Calculations on an O atom (of a hydroxyl; neighbours Ga at 1.87 Å (which has 4 O), In at 2.24 Å (6 O); H at 1.019 Å; 1.02 Å from the defect) at interstitial H (charge -1; as a hydroxyl; nearest metals Ga at 2.2 Å, Zn at 2.4 Å, In at 2.7 Å, Ga at 2.8 Å and Zn at 2.9 Å) in low-density amorphous InGaZnO$_{4}$ (5.53 g/cm³) with DFT (r2SCAN) (remark: not checked against measurements; a learned potential made the glass; metals trap two of the electrons, and in HSE06 such forms are almost never as stable as charge +1; includes a lasting rearrangement of the glass; without the cell's charged background, about 0.2 eV higher per unit of positive charge; with the core hole its sign may differ) yield a ΔE$_{B}$(O 1s, initial state) with respect to the pristine-film O average of 0.66 eV and an initial-state O 1s core-level binding energy shift relative to the same atom in the defect-free structure of -0.21 eV.